crystal, space group, theory, result, measured
F11KPb5, Amm2, r2SCAN meta-GGA, ρ_calc 7.26 g/cm³; energy relative to competing phases 49 meV atom⁻¹; cohesive energy of the solid 4.00 eV atom⁻¹, -
Rb2AuBi, Cmcm, r²SCAN+rVV10, ρ_calc 6.24 g/cm³; energy relative to competing phases -29 meV atom⁻¹; cohesive energy of the solid 2.47 eV atom⁻¹, -
CoRhSi2, P21, r2SCAN meta-GGA, ρ_calc 7.68 g/cm³; energy relative to competing phases 67 meV atom⁻¹; cohesive energy of the solid 5.47 eV atom⁻¹; electronic DOS g(E_F) 0.14 per eV per atom, -
LiAgBa2O4, P4/mmm, r²SCAN+rVV10, ρ_calc 5.97 g/cm³; energy relative to competing phases 32 meV atom⁻¹; cohesive energy of the solid 4.54 eV atom⁻¹, -
Mn3TeO6, R-3, r²SCAN+U, ρ_calc 5.28 g/cm³, "density 5.31 g/cm³ (Mg3TeO6 type, X-ray density)"
Li3O4RbTi, P-1, r2SCAN meta-GGA, ρ_calc 3.15 g/cm³; energy relative to competing phases 34 meV atom⁻¹; cohesive energy of the solid 4.87 eV atom⁻¹, -
CaMn2C2, I4/mmm, r2SCAN meta-GGA, ρ_calc 4.64 g/cm³; energy relative to competing phases 90 meV atom⁻¹; cohesive energy of the solid 4.84 eV atom⁻¹; electronic DOS g(E_F) 0.26 per eV per atom, -
Al2BaO4, P6322, r2SCAN meta-GGA, ρ_calc 4.07 g/cm³; energy relative to competing phases -21 meV atom⁻¹; cohesive energy of the solid 6.26 eV atom⁻¹, Al2BaO4 (P63): density 3.99 g/cm³
Gd2S3, I-42d, r2SCAN meta-GGA, ρ_calc 6.13 g/cm³; energy relative to competing phases 27 meV atom⁻¹; cohesive energy of the solid 5.71 eV atom⁻¹, Gd2S3 (phase not stated): density 6.1 g/cm³
La4Ni3O8, I4/mmm, r²SCAN+rVV10, ρ_calc 7.06 g/cm³; energy relative to competing phases 69 meV atom⁻¹; cohesive energy of the solid 6.39 eV atom⁻¹; electronic DOS g(E_F) 0.06 per eV per atom, -
FNaRaS, R-3m, r2SCAN meta-GGA, ρ_calc 4.84 g/cm³; cohesive energy of the solid 4.16 eV atom⁻¹, -
NbS2Br2, C2/m, DFT (PBE), ρ_calc 3.53 g/cm³; energy relative to competing phases -20 meV atom⁻¹; cohesive energy of the solid 4.05 eV atom⁻¹, -
Cu2HgS2, C2/m, r²SCAN+rVV10, ρ_calc 6.58 g/cm³; energy relative to competing phases 57 meV atom⁻¹; cohesive energy of the solid 3.22 eV atom⁻¹, -
BaNiO2, Ima2, r²SCAN+U, ρ_calc 5.66 g/cm³; energy relative to competing phases 180 meV atom⁻¹, -
BLaO3, R-3c, r2SCAN meta-GGA, ρ_calc 4.69 g/cm³; energy relative to competing phases 67 meV atom⁻¹; cohesive energy of the solid 7.00 eV atom⁻¹, "BLaO3 (high-temperature monoclinic, P21/m): density 5.12 g/cm³ (X-ray density)"
Fe6Ge4LiZn2, P6/mmm, r2SCAN meta-GGA, ρ_calc 7.02 g/cm³; cohesive energy of the solid 3.72 eV atom⁻¹; electronic DOS g(E_F) 0.403 per eV per atom, -